Simulation summary

Au2 Mg1 Pd1 (P4/mmm, #123) was studied in PBEsol with spin–orbit coupling, where its resistivity ρ at 300 K equals 7 μΩ-cm.
Within r²SCAN, HZO (P-1, #2) is found to have a mass-specific heat capacity at room temperature of 0.342 J/(g K).